At the HSE06 level, 2H-tungsten diselenide (P6₃/mmc, hexagonal) shows a calculated bandgap energy of 1.52 eV. As measured, it has a band gap of 1.2 eV (layer-type). According to LDA, SnGe₅Se₅Te (P3m1, trigonal) (under 1.5 GPa) (remark: doubtful: the k-points may have missed a band edge, or a crossing of bands) has a calculated bandgap energy of 0.41 eV.